First-principles data

Task: estimate the rev-vdW-DF2 result for the reaction Hf(N(CH3)2)(Cp)* → Hf(Cp)* + N(CH3)2* on Si-terminated HfSi(210) (axes b < c < a).
Answer: Hf-N separation at the saddle point for the dissociating bond 3.34 Å, TS imaginary mode frequency with a frozen slab (absolute value) 75 cm^-1, Q_ads^TS (Bader, net) 0.06 e and ΔE_ZPE‡ for the forward reaction -0.04 eV

Q: What does ωB97M-V//ωB97X-D3(BJ) give for the reaction of SiH₂Cl₂ with SiH₄ to form SiH₃SiH₂Cl and HCl in the gas phase (remark: not checked against measurements)?
A: The 298 K activation enthalpy for the singlet channel measured from the separated-reactant asymptote is 237.1 kJ mol⁻¹.

Task: estimate the DFT-PBEsol result for interstitial N in a stack of monoclinic HfO2(010) between W(110) electrodes with 5.6 more O per nm² (1.7 Å from the outermost atomic plane of the electrode at interface 1, 9.4×10¹³ cm⁻²) (remark: one site in one model; the defect moves or rebonds away from this site; not checked against measurements).
Answer: E_form (E_F = electrode Fermi level, μ referenced to molecular N₂) -1.51 eV

Task: estimate the optB86b-vdW on r²SCAN geometries result for vacancy-mediated Co diffusion in molybdenum hemicarbide (Pbcn) (on the Mo site, paired with a V_Mo, axes a < c < b) (remark: not checked against measurements; a lower path may be missing; activation energies built on it missed their lab check).
Answer: migration energy along [001] 2.55 eV, upper estimate of the hopping barrier for two-dimensional migration within the (010) plane 2.86 eV and highest transition-state energy among the impurity hops, referenced to the ground-state impurity–vacancy complex 1.96 eV

Q: What does B2GP-PLYP-D3(BJ)//ωB97X-D3(BJ) give for the Ir(CO)₃⁻ + I dissociation channel of electron attachment to an isolated IrI(CO)₃ molecule (remark: not checked against measurements)?
A: The thermochemical threshold E_th(0 K) is 0.31 eV.

Task: estimate the a collision-limit estimate on r²SCAN-D4//PBE0-D3(BJ) result for the gas-phase reaction AlMe2(acac) → AlMe(acac) + Me (acac: acetylacetonato) (remark: not checked against measurements).
Answer: log10 k_∞ (s⁻¹), upper bound, 200 °C -19.1, log10 k_∞ (s⁻¹), upper bound, 300 °C -12.6 and log10 k_∞ (s⁻¹), upper bound, 400 °C -8.0

Q: What does optB88-vdW//rev-vdW-DF2 give for the reaction CH3CH2C(C)O* → CH3CHC(C)O* + H* on Ru(10-15) (remark: not checked against measurements)?
A: The reaction energy for separately adsorbed reactants and products is -0.32 eV.

Q: What does HSE06 on r²SCAN geometries give for an O atom (bonded to 2 Ga and 1 Zn at 1.85 to 2.00 Å) in a-InGaZnO (In:Ga:Zn = 1:3:2) (pristine, quenched model 7) (remark: such values missed their lab check; a learned potential made the glass)?
A: The ¹⁷O NMR quadrupolar coupling parameter C_Q is 6.26 MHz.

Task: estimate the DFT-r2SCAN result for BAs (F-43m) (in tension along [110], other stresses relaxed).
Answer: [001] lateral strain at a longitudinal tensile strain of 30% -9.5 %

Q: What does DFT-HSE06 give for Pt2CuIn (P4/mmm) (remark: not checked against measurements)?
A: The ρλ along the a axis at constant λ is 16.5 ×10⁻¹⁶ Ω m², the ρλ along the c axis at constant λ is 10.2 ×10⁻¹⁶ Ω m² and the orientation-averaged ρ₀λ figure of merit in the constant-mean-free-path approximation is 13.7 ×10⁻¹⁶ Ω m².

Task: estimate the PBEsol on r²SCAN+rVV10 geometries result for the 3-cation-layer free-standing (0001) slab of hexagonal wurtzite ZnO (P63mc) (OH⁻/H⁺ adsorbed on the positive/negative polar surface, 2 of each per 2×2 supercell of area 36 Å²) (remark: not checked against measurements).
Answer: E_surf (mean of both faces, relative to the crystal and free H2O at 0 K) 0.46 J/m^2 and total energy referenced to the bulk P63mc wurtzite crystal and isolated H₂O molecules (T = 0 K) 173.4 meV per cation

Task: estimate the transition-state theory on rev-vdW-DF2//r²SCAN+rVV10 result for the etch step (*O)2SiF2 + CHF3(g) → (*O)SiF3 + *OCHF2 (CHF3 breaking the Si-O back bond) on α-quartz SiO₂(0001) with a geminal silanol density of 9.7 nm⁻² (lateral cell size: 1.44 nm²) (remark: r2SCAN+rVV10 missed its lab check on barriers).
Answer: common logarithm of the rate in s⁻¹ per empty site for crossing the barrier from the gas at 1 Torr and 25 °C -43.4, common logarithm of the rate in s⁻¹ per empty site for crossing the barrier from the gas at 1 Torr and 250 °C -24.7, common logarithm of the rate in s⁻¹ per empty site for crossing the barrier from the gas at 1 Torr and 600 °C -14.5, log₁₀ of the surface reaction rate constant k (s⁻¹) from the adsorbed state at 25 °C -37.3, log₁₀ of the surface reaction rate constant k (s⁻¹) from the adsorbed state at 250 °C -17.0 and log₁₀ of the surface reaction rate constant k (s⁻¹) from the adsorbed state at 600 °C -6.1

Q: What does DFT-PBEsol give for wurtzite AlN doped with 25% In on the cation sites, with the dopants aligned in continuous columns along the c axis (zero stress, Al₃₆In₁₂N₄₈ supercell, homogeneous polarization switching via the layered hexagonal phase) (remark: the same calculation in r2SCAN+rVV10 missed its lab check; real films switch at far lower fields)?
A: The intrinsic coercive field from the maximum slope of the switching path, forward is 35.9 MV/cm and the intrinsic coercive field for backward switching, from the steepest slope of the energy path is 36.0 MV/cm.

Task: estimate the CCSD(T)//ωB97X-D3(BJ) result for the gas-phase dissociation EtCHO → CH2CH2CHO + H (parent molecule: propanal) (remark: not checked against measurements).
Answer: BDE(0 K) 4.31 eV

Q: What does rev-vdW-DF2//r²SCAN+rVV10 give for tricarbonyl(2,3-dimethylbutadiene)ruthenium adsorbed on a full inhibitor layer of butylphosphonic acid (bound by BuPO3H2 → PC4H10O3* + ½ H2; 5.6 per nm²) on bare TiN(100) (1.78 nm² cell) (remark: not checked against measurements)?
A: The energy of molecular adsorption, with negative values meaning bound is -0.39 eV.

Task: estimate the ωB97X-D3(BJ) result for the gas-phase addition VOCl3 + HCl → V(OH)Cl4.
Answer: q(V) (Hirshfeld, product) 0.40 e